{"compound": "clean TiN(100) surface", "system": "Mo(CO)6 adsorbed on a full inhibitor layer of aniline (bound by aniline → C6H6N* + ½ H2; 4.5 per nm²), less one molecule per cell,, 1.78 nm² cell", "method": "optB88-vdW//r2SCAN+rVV10", "remark": "not checked against measurements; its electronic state is in doubt", "molecular E_ads, negative for exothermic adsorption [eV]": -0.75}
{"compound": "bare amorphous HfO2 substrate", "system": "bis(cyclopentadienyl)ruthenium adsorbed, 1.19 nm² cell", "method": "ωB97M-V//r2SCAN+rVV10", "remark": "not checked against measurements; one patch of a glass that a learned potential made", "molecular E_ads, negative for exothermic adsorption [eV]": -1.24}